{"formula": "monoclinic SrVO3", "sg": "P21/m", "case": "(010) surface plane, t_film = 4.0 Å", "xc": "DFT-PBEsol", "valence band maximum below the vacuum level [eV]": 2.68}
{"formula": "orthorhombic CsTlCu2Cl4", "sg": "I222", "case": "(100) surface plane, t_film = 18.4 Å", "xc": "SG4", "valence band maximum below the vacuum level [eV]": 5.12}
{"formula": "Cd2HgTe3", "sg": "Cmc21", "case": "(010) surface, 11.9 Å film", "xc": "rev-vdW-DF2", "valence band maximum below the vacuum level [eV]": 5.17}
{"formula": "AlSiP3", "sg": "Pnma", "case": "(100) surface, 5.9 Å film", "xc": "DFT-PBEsol", "remark": "doubtful: the cells may differ in a second way, such as a distortion that only some of them made, so their differences needn't come from the stated change", "valence band maximum below the vacuum level [eV]": 5.20}
{"formula": "MgS2", "sg": "Pa-3", "case": "(110) surface, 8.6 Å film", "xc": "TPSS", "valence band maximum below the vacuum level [eV]": 5.35}
{"formula": "Zn2Ge3O8", "case": "(100)-oriented film, thickness: approx. 10 Å, indexing: ordered cell, substitution: Mg for outermost Zn", "xc": "DFT-r2SCAN", "valence band maximum below the vacuum level [eV]": 5.45}
{"formula": "orthorhombic Al5As3Sb2", "sg": "Imm2", "case": "(100) surface plane, t_film = 8.3 Å", "xc": "DFT-HSE06", "valence band maximum below the vacuum level [eV]": 5.61}
{"formula": "RbKBi2O4", "sg": "C2", "case": "(100) surface, 9.8 Å film", "xc": "HISS+SOC", "valence band maximum below the vacuum level [eV]": 6.13}
{"formula": "Si2Se", "case": "V_Si^× center (next to 4 Si) in a sheet, simulation box of 24 atoms", "xc": "DFT-PBEsol", "remark": "doubtful", "valence band maximum below the vacuum level [eV]": 4.97}
{"formula": "orthorhombic BeZn2SSe2", "sg": "Imm2", "case": "(100) surface plane, t_film = 3.8 Å", "xc": "DFT-HSE06", "valence band maximum below the vacuum level [eV]": 6.45}
{"formula": "orthorhombic Rb2MgHF3", "sg": "Immm", "case": "(100) surface plane, t_film = 8.1 Å", "xc": "MS0", "valence band maximum below the vacuum level [eV]": 4.69}
{"formula": "BaI4", "sg": "P-1", "case": "(100) surface, 11.5 Å film", "xc": "DFT-HSE06", "valence band maximum below the vacuum level [eV]": 6.56}
{"formula": "rhombohedral MgHg4Te5", "sg": "R3m", "case": "(010) surface plane, t_film = 9.2 Å", "xc": "optPBE-vdW", "valence band maximum below the vacuum level [eV]": 5.25}
{"formula": "monoclinic GaTaO4", "sg": "C2/m", "case": "(110) surface plane, t_film = 7.2 Å", "xc": "SCAN", "valence band maximum below the vacuum level [eV]": 7.38}
{"formula": "hexagonal Ba2Zn2SiSn", "sg": "P-6m2", "case": "(11-20) surface plane, t_film = 9.0 Å", "xc": "HISS", "valence band maximum below the vacuum level [eV]": 3.41}
{"formula": "rhombohedral Ga3Al2P3Sb2", "sg": "R3m", "case": "(11-20) surface plane, t_film = 6.1 Å", "xc": "DFT-PBEsol", "valence band maximum below the vacuum level [eV]": 5.13}
{"formula": "monoclinic Zr2Pt3Se10", "sg": "C2/m", "case": "2D sheet, 1L", "xc": "HSE06+D3(BJ)", "valence band maximum below the vacuum level [eV]": 5.75}
{"formula": "monoclinic Mn2CoO6", "sg": "C2/m", "case": "2D sheet, 1L", "xc": "HSEsol", "remark": "not the ground state", "valence band maximum below the vacuum level [eV]": 9.69}
{"formula": "monoclinic SrAg2Te2", "sg": "C2/c", "case": "(010) surface plane, t_film = 8.8 Å", "xc": "DFT-PBEsol", "valence band maximum below the vacuum level [eV]": 3.89}
{"formula": "Ca2CrN3", "sg": "P-1", "case": "(100) surface, 9.4 Å film", "xc": "HISS", "valence band maximum below the vacuum level [eV]": 3.60}
{"formula": "Sr2AsI", "case": "(11-20)-oriented film, thickness: approx. 9 Å, indexing: ordered cell, substitution: Sb for outermost As", "xc": "DFT (LDA)", "valence band maximum below the vacuum level [eV]": 3.95}
{"formula": "orthorhombic CdZn4Se4Te", "sg": "Imm2", "case": "(010) surface plane, t_film = 6.2 Å", "xc": "DFT (LDA)", "valence band maximum below the vacuum level [eV]": 5.15}
{"formula": "TiNiGe half-Heusler", "case": "(110) surface plane, t_film = 11.9 Å", "xc": "DFT-r2SCAN", "valence band maximum below the vacuum level [eV]": 4.28}
{"formula": "Rb2NaRuF6", "sg": "Fm-3m", "case": "(110) surface, 9.0 Å film", "xc": "DFT-r2SCAN", "valence band maximum below the vacuum level [eV]": 4.36}